Computed values

intermetallic Au3InSn in No. 59 | DFT (r2SCAN) | ⟨V_Bader⟩(Au): 22.6 Å³ | ⟨V_Bader⟩(In): 18.7 Å³ | ⟨V_Bader⟩(Sn): 19.9 Å³
CaGa6Te10 (calcium gallium telluride) in No. 5 | r2SCAN+rVV10 | ⟨V_Bader⟩(Ca): 15.5 Å³ | ⟨V_Bader⟩(Ga): 17.2 Å³ | ⟨V_Bader⟩(Te): 42.1 Å³